First-principles data

Task: estimate the HSE06 on r2SCAN geometries result for an O atom (bonded to 3 Ga; 2.60 Å from the defect) at interstitial H (charge -1; as H on metal; nearest metals Ga at 1.7 Å, Zn at 1.8 Å, Ga at 2.9 Å, Zn at 2.9 Å and Ga at 3.2 Å) in amorphous InGaZnO4 (remark: such values missed their lab check; a learned potential made the glass; usually not the lowest form at this charge).
Answer: ¹⁷O quadrupole coupling constant (C_Q) 4.88 MHz